Calculations on single Ti atom on freestanding monolayer 1H-MoSe2 with one Mo and three adjacent Se atoms removed from the upper face (adsorption from the upper side, 77 sheet atoms per supercell) with r2SCAN+rVV10 yield a highest filled level relative to the vacuum (on the atom's side) of -5.44 eV and a lowest empty level relative to the vacuum (on the atom's side) of -4.84 eV.
Calculations on one Ru atom on free-standing pristine monolayer h-BN, at 2% biaxial tension (where it lands, in a periodic sheet of 72 atoms) with HSE06+rVV10 on r2SCAN+rVV10 geometries yield a highest filled level relative to the vacuum (on the atom's side) of -4.87 eV and a lowest empty level relative to the vacuum (on the atom's side) of -2.48 eV.
Calculations on one Ni atom on free-standing pristine monolayer 1H-WSe2, at 6% biaxial tension (as-landed position, N_sheet = 81 with PBC) with HSE06+rVV10 on r2SCAN+rVV10 geometries yield a highest filled level relative to the vacuum (on the atom's side) of -5.57 eV and a lowest empty level relative to the vacuum (on the atom's side) of -4.44 eV.
Calculations on single Li atom on freestanding 1T-SnS2 monolayer with two S vacancies at nearest sites on opposite faces (as-landed position, N_sheet = 46 with PBC) with r2SCAN+rVV10 yield a highest filled level relative to the vacuum (on the atom's side) of -5.03 eV and a lowest empty level relative to the vacuum (on the atom's side) of -4.69 eV.
Calculations on Cr single atom on defective free-standing 1H-MoSe2 monolayer with a seven-atom vacancy (1 Mo + its 6 Se neighbours) (as-landed position, N_sheet = 74 with PBC) with r2SCAN+rVV10 yield a highest filled level relative to the vacuum (on the atom's side) of -5.42 eV and a lowest empty level relative to the vacuum (on the atom's side) of -5.17 eV.
With HSE06+rVV10 on r2SCAN+rVV10 geometries, we obtain for one Co atom on a free-standing 1H-WS2 monolayer with an S tetravacancy, two adjacent sites vacant in both the top and bottom faces (as-landed position, N_sheet = 77 with PBC) a highest filled level relative to the vacuum (on the atom's side) of -5.53 eV and a lowest empty level relative to the vacuum (on the atom's side) of -4.64 eV.
Calculations on Bi adatom on free-standing single-layer hexagonal BN with a four-atom vacancy (one N plus its three nearest neighbours) whose 6 rim atoms are singly H-terminated (as-landed position, N_sheet = 74 with PBC) with r2SCAN+rVV10 yield a highest filled level relative to the vacuum (on the atom's side) of -5.58 eV and a lowest empty level relative to the vacuum (on the atom's side) of -3.20 eV.
With HSE06+rVV10 on r2SCAN+rVV10 geometries, we obtain for Pt (single atom) / free-standing pristine 1L 1T-HfSe2 (as-landed position, N_sheet = 48 with PBC) a highest filled level relative to the vacuum (on the atom's side) of -6.16 eV and a lowest empty level relative to the vacuum (on the atom's side) of -4.77 eV.
With r2SCAN+rVV10, we obtain for single Hf atom on freestanding monolayer h-BN with one B vacancy (as-landed position, N_sheet = 71 with PBC) a highest filled level relative to the vacuum (on the atom's side) of -3.48 eV and a lowest empty level relative to the vacuum (on the atom's side) of -1.85 eV.
With HSE06+rVV10 on r2SCAN+rVV10 geometries, we obtain for one Pt atom on free-standing monolayer 1H-MoSe2 with two Se vacancies, one in each face and as close as they can be (where it lands, in a periodic sheet of 79 atoms) a highest filled level relative to the vacuum (on the atom's side) of -5.73 eV and a lowest empty level relative to the vacuum (on the atom's side) of -4.10 eV.
Calculations on K (single atom) / free-standing 1L h-BN with tetravacancy (1 N + 3 adjacent atoms missing) (as-landed position, N_sheet = 68 with PBC) with HSE06+rVV10 on r2SCAN+rVV10 geometries yield a highest filled level relative to the vacuum (on the atom's side) of -5.97 eV and a lowest empty level relative to the vacuum (on the atom's side) of -4.38 eV.
With HSE06+rVV10 on r2SCAN+rVV10 geometries, we obtain for Ca (single atom) / free-standing pristine 1L 1T-SnS2 (as-landed position, N_sheet = 48 with PBC) a highest filled level relative to the vacuum (on the atom's side) of -5.27 eV and a lowest empty level relative to the vacuum (on the atom's side) of -4.08 eV.
With HSE06+rVV10 on r2SCAN+rVV10 geometries, we obtain for single K atom on freestanding monolayer 1H-WSe2 with an O_Se substitutional defect in the upper face (adsorption from the upper side, 81 sheet atoms per supercell) (remark: the spin state depends on the k-mesh) a highest filled level relative to the vacuum (on the atom's side) of -3.19 eV and a lowest empty level relative to the vacuum (on the atom's side) of -2.94 eV.
Calculations on single Pt atom on freestanding monolayer 1H-MoS2 with an O_S substitutional defect in the upper face (adsorption from the upper side, 81 sheet atoms per supercell) with HSE06+rVV10 on r2SCAN+rVV10 geometries yield a highest filled level relative to the vacuum (on the atom's side) of -6.09 eV and a lowest empty level relative to the vacuum (on the atom's side) of -4.18 eV.
Calculations on single In atom on freestanding h-BN monolayer with a 21.8° tilt grain boundary of pentagon-heptagon (5-7) pairs containing N-N bonds (adsorption from the upper side, 96 sheet atoms per supercell) with r2SCAN+rVV10 (remark: the cell has a second, opposite boundary) yield a highest filled level relative to the vacuum (on the atom's side) of -5.10 eV and a lowest empty level relative to the vacuum (on the atom's side) of -3.30 eV.
With HSE06+rVV10 on r2SCAN+rVV10 geometries, we obtain for lone titanium adatom on suspended monolayer 1H-MoS2 with a molybdenum monovacancy (as-landed position, N_sheet = 80 with PBC) a highest filled level relative to the vacuum (on the atom's side) of -6.31 eV and a lowest empty level relative to the vacuum (on the atom's side) of -5.63 eV.
Calculations on one Na atom on free-standing monolayer 1H-MoTe2 with one Mo vacancy (where it lands, in a periodic sheet of 62 atoms) with HSE06+rVV10 on r2SCAN+rVV10 geometries yield a highest filled level relative to the vacuum (on the atom's side) of -4.46 eV and a lowest empty level relative to the vacuum (on the atom's side) of -3.58 eV.
Calculations on single W atom on freestanding 1T-HfS2 monolayer with two S vacancies at nearest sites on opposite faces (as-landed position, N_sheet = 46 with PBC) with HSE06+rVV10 on r2SCAN+rVV10 geometries (remark: the spin state depends on the k-mesh) yield a highest filled level relative to the vacuum (on the atom's side) of -5.01 eV and a lowest empty level relative to the vacuum (on the atom's side) of -4.65 eV.
With r2SCAN+rVV10, we obtain for one Au adatom on free-standing 1L 1H-MoS2 with one substitutional Re (Re_Mo) (as-landed position, N_sheet = 81 with PBC) a highest filled level relative to the vacuum (on the atom's side) of -5.05 eV and a lowest empty level relative to the vacuum (on the atom's side) of -4.58 eV.